DFT results

compound & case & method & remark & integrated IR absorption intensity per cell, summed over both in-plane polarisations [km/mol] \\
\hline
a-SiO2 terminated by OH at an areal density of 4.1 nm⁻² & band of the rock of CH3 bonded to C (mixed with the rock of CH2 bonded to C and O; the 3rd highest in wavenumber of 3 such; one mode per cell) at the reacting site after the step O-H* + SiMe3(OEt) → O-SiMe2(OEt)* + CH4, 1.5 nm² surface cell & DFT (PBEsol) & not checked against measurements; one small patch, and a learned potential made the glass; the product may have lower forms; rough, from few k-points & 8.5 \\